Ti5CN4 (C2/m), -3% equibiaxial strain in (001) by DFT-LDA -> N(E) within ~0.2 eV of EF 0.341 states/eV per atom
RuCo (P3m1), -1% equibiaxial strain in (0001) by revPBE -> N(E) within ~0.2 eV of EF 1.069 states/eV per atom, DOS spin polarization near EF -2.07 %, largest local spin magnetic moment μ_spin 1.422 μ_B
VCoSi (F-43m) by GGA-PBEsol -> ρ 5.900 g cm⁻³, average nearest-neighbor distance ⟨dNN⟩ 2.328 Å, length of lattice vector a 5.375 Å, mean bond length between the Co site and its 8 nearest neighbours 2.328 Å
Bi2Se (P-3m1), +2% equibiaxial strain in (10-10) by PW91 (remark: doubtful) -> N(E) within ~0.4 eV of EF 0.463 states/eV per atom
MgHgZn3S5 (R3m) by DFT-LDA -> E_f -0.88 eV atom⁻¹
Al4PAsSb2 (Cm), +2% equibiaxial strain in (100) by r2SCAN meta-GGA -> V/N 26.2 Å3/atom
CuAu-ordered In0.5Ga0.5P, -1% equibiaxial strain in (001) by GGA-PBE (remark: doubtful) -> average ε∞ 11.46
Na6Cr6NiO14 (R-3) by PBE+U -> length of lattice vector a 7.976 Å, cell parameter along the c axis 16.18 Å